[PBEsol+D3(BJ)] monoclinic Mg₂Zn₈Se₂Te₃S₅ [Pm, no. 6] (remark: doubtful: it includes the strain energy of another functional's geometry): E_f = -0.67 eV atom⁻¹
[B1WC] orthorhombic In₂Ga₆AsP₃Sb₄ [Fmm2, no. 42]: calculated band gap Eg = 0.64 eV
[PBEsol+DMFT] (101̄0)-oriented hexagonal Ta₂Fe₃Co surface [P6₃/mmc, no. 194], thickness t = 4.1 Å: long-time d-shell moment in the paramagnet (maximum over sites) = 2.039 μ_B, max. d-shell μ_inst = 2.478 μ_B, quasiparticle mass enhancement = 3.556
[PET-MAD-S 1.6 (machine-learned potential)] (100)-oriented tetragonal LaYBi surface [P4/nmm, no. 129], thickness t = 11.5 Å: specific surface energy = 0.97 J m⁻²
[hybrid DFT (HSE06)] hexagonal TmPtP [P6̄m2, no. 187]: electronic density of states near the Fermi level (within about 0.4 eV) = 1.038 states/eV per atom, near-EF spin polarization = -68.35 %, maximum local spin moment = 1.392 μ_B
[MACE-MPA-0 (machine-learned potential)] hexagonal LaAg₂Sn [P6₃/mmc, no. 194], point defect Pb_{Sn}, 1 of 8 replaced: substitution energy = 0.48 eV
[MS2] Sc2AsPS8 [P1] (remark: doubtful: it includes the strain energy of another functional's geometry): ScPS₄–ScAsS₄ mixing energy (P1̄ endmembers as reference) = 1.965 meV per atom
[DFT-PBEsol] orthorhombic Sc₄AlAs₃Se₃ [Pmm2, no. 25] (remark: doubtful): orientationally averaged effective hole mass (harmonic average) = 1.503 m₀
[DFT (r2SCAN)] (112̄0)-oriented trigonal In₂Ga₂AsSb₃ surface [P3m1, no. 156], thickness t = 11.0 Å: ionization energy = 4.87 eV
[PET-OMat-S (machine-learned potential)] tetragonal Ba₂AuGa₃Al₄ [P4̄m2, no. 115], neutral point defect Al_{Ga} (4-fold site), supercell size: 30 atoms, reference: pure elements: energy of formation = 0.19 eV
[r²SCAN+D3(BJ)-ATM] V2AlN [P63/mmc]: electronic density of states near the Fermi level (within about 0.4 eV) = 0.684 states/eV per atom
[OFR2] tetragonal Cu₂InGaSe₄ [I4̄, no. 82]: cell volume per atom = 24.3 Å^3/atom
[HSE06+D3(BJ)] Bi3Sb3Se2Te7 [P3m1], As substituting for Te (site 3 of 7), 1 in 21: calculated highest occupied to lowest unoccupied eigenvalue gap = 0.000 eV
[DFT (r2SCAN)] monoclinic MgNi₅AsP [C2/c, no. 15]: electronic density of states near the Fermi level (within about 0.4 eV) = 0.575 states/eV per atom, MgNi₅P₂–MgNi₅As₂ mixing energy (Immm endmembers as reference) = 5.794 meV per atom
[PET-OMat-S (machine-learned potential)] Cs5H4Br [C2/m] (remark: without LO-TO splitting): highest-frequency Γ mode without LO–TO splitting = 590 cm^-1
[DFT-PBEsol] rhombohedral NaLiCaMgBr₆ [R3, no. 146]: electron effective mass = 0.32 m₀
[WC] YZn₂Ga, (101̄0)-oriented film, approximately 7 Å thick, indexed in the ordered unit cell, with La on the outermost Y sites: WF = 2.90 eV
[hybrid DFT (HSE06)] (112̄0)-oriented hexagonal Ni₅Cu surface [P6̄m2, no. 187], thickness t = 7.4 Å (remark: doubtful: the cells may be in different spin or electronic states, so their differences needn't come from the stated change): net magnetization = 0.70 μB/atom
[hybrid DFT (HSE06)] hexagonal KCuSe [P6₃/mmc, no. 194], point defect As_{Se}, 1 of 8 replaced (remark: doubtful): calculated largest gap near EF = 1.116 eV
[hybrid DFT (HSE06)] La2Y2Sn2O [I4/mmm]: electronic density of states near the Fermi level (within about 0.4 eV) = 0.681 states/eV per atom
[hybrid DFT (HSE06)] (001)-oriented monoclinic Pb₂PdCl₆ surface [P2₁/c, no. 14], thickness t = 16.1 Å: specific surface energy = 0.14 J m⁻²
[DFT (r2SCAN)] rhombohedral BaB₂GeO₆ [R3̄, no. 148], point defect Ga_{Ge}, 1 of 7 replaced: substitution energy = 1.60 eV
[DFT-PBEsol] Au₄Ag₃In₂, (001)-oriented film, approximately 8 Å thick, indexed in the unit cell of the ordered structure (remark: doubtful): electronic density of states near the Fermi level (within about 0.2 eV) = 0.386 states/eV per atom
[hybrid DFT (HSE06)] (110)-oriented ThSi2-type yttrium disilicide surface [I4₁/amd, no. 141], thickness t = 13.8 Å: WF = 3.92 eV; vs experiment: YSi2 (phase not stated): work function 3.48 eV (thermionic emission)
[vdW-DF-cx] monoclinic LaAl₃O₆ [C2/c, no. 15], point defect Y_{La}, 1 of 4 replaced (remark: doubtful: it includes the strain energy of another functional's geometry): substitution energy = -0.15 eV
[HISS] (111)-oriented cubic PdIn₂ surface [Fm3̄m, no. 225], thickness t = 14.7 Å: electronic density of states near the Fermi level (within about 0.2 eV) = 0.305 states/eV per atom
[optB88-vdW] Y3Sc5N8 [Pm], neutral Y-on-Sc antisite (site 3 of 5), 32-atom cell, from the pure elements (remark: doubtful: it includes the strain energy of another functional's geometry): energy of formation = 0.49 eV
[HISS] Sb2S3 [P-1], Si substituting for Sb (site 3 of 4), 1 in 16: calculated largest gap near EF = 2.188 eV, calculated highest occupied to lowest unoccupied eigenvalue gap = 2.188 eV, total magnetic moment per cell = 1 μ_B, maximum local spin moment = 0.264 μ_B; vs experiment: undoped Sb2S3 (orthorhombic, Pnma): band gap 1.7 eV (300 K)
[PET-OMat-S (machine-learned potential)] (110)-oriented monoclinic Mg₃ZnAl surface [C2/m, no. 12], thickness t = 8.3 Å: specific surface energy = 0.64 J m⁻²
[DFT (r2SCAN)] orthorhombic CsRbInBr₅ [Pmmm, no. 47]: electron effective mass = 0.51 m₀
[DFT (r2SCAN)] tetragonal ScZr₄Zn₅ [P4/mmm, no. 123], neutral point defect Zn_{Zr} (site 2 of 2), supercell size: 40 atoms, reference: pure elements: energy of formation = 0.73 eV
[MACE-MPA-0 (machine-learned potential)] monoclinic In₅Ga₂P₆As [Cm, no. 8]: E_f = -0.27 eV atom⁻¹